formula; symmetry; system; method; remark; result
AlBNAs; R3m, no. 160; -3% biaxial strain in the (11-20) plane, other dimensions held; r2SCAN; -; "average nearest-neighbor distance 1.760 Å; shortest bond length from Al to its first coordination sphere 1.902 Å; maximum first-shell bond length around aluminum 1.920 Å"
zinc-blende gallium nitride; F-43m, no. 216; +3% shear strain between [110] and [001]; r2SCAN; -; "average nearest-neighbor distance 1.937 Å; shortest bond length from Ga to its first coordination sphere 1.937 Å; maximum first-shell bond length around gallium 1.960 Å"
BaCaGe2O6; Fm-3m, no. 225; on the lattice of BaSrGe2O6; r2SCAN; -; "average nearest-neighbor distance 2.091 Å; mean distance d_avg of the 12 nearest atoms from the Ca site 2.731 Å"
intermetallic Ta3Mo; Immm, no. 71; on the lattice of Zr3Mo; r2SCAN; -; "average nearest-neighbor distance 2.921 Å; mean first-shell distance at the Ta site 3.147 Å"
RhCo3Zn4; P4/mmm; on the lattice of RhPt3Zn4; PBEsol; -; "average nearest-neighbor distance 2.598 Å; mean distance d_avg of the 8 nearest atoms from the Co site 2.602 Å"
Sn4SSeTe2; R3m, no. 160; +3.6% biaxial strain in the (11-20) plane, other dimensions held; r2SCAN; doubtful: the cells may differ in a second way, such as a distortion that only some of them made, so their differences needn't come from the stated change; "average nearest-neighbor distance 2.923 Å; shortest bond length from Se to its first coordination sphere 2.879 Å; maximum first-shell bond length around selenium 3.474 Å"
calcium ruthenium rhodium germanide Ca2RuRhGe2; P-4m2, no. 115; on the lattice of Sr2RuRhGe2; PBEsol; -; "average nearest-neighbor distance 2.687 Å; mean distance d_avg of the 8 nearest atoms from the Ca site 3.122 Å"
orthorhombic GeS; Pnma; +3% shear strain between [010] and [100]; r²SCAN+rVV10; -; "average nearest-neighbor distance 2.423 Å; shortest bond length from S to its first coordination sphere 2.423 Å; maximum first-shell bond length around sulfur 2.437 Å"